Simulation summary

When the (100) NbSe3 surface (P21/m) (outermost layer Se, subsurface Se, Nb, Se, Se and Se and, on the other side, outermost layer Se, subsurface Se, Nb, Se, Se, Se, Se and Nb) is calculated with r2SCAN+rVV10, the averaged surface energy E_surf is 0.42 J m-2 and the mean tensile surface stress averaged over in-plane directions is 0.3 N/m.
When the (0001) Ca3AuAl3Si2 surface (P-62m) (outermost layer Al3Si2, subsurface Ca3Au and, on the other side, outermost layer Ca3Au, subsurface Al3Si2) is calculated with r2SCAN meta-GGA, the averaged surface energy E_surf is 1.47 J m-2 and the mean tensile surface stress averaged over in-plane directions is 1.0 N/m.